DFT results

GGA-PBE gives NaLiBa2As2 in P-62m (-1.5% biaxial strain in the (10-10) plane) an average volume per atom of 29.0 A^3/atom.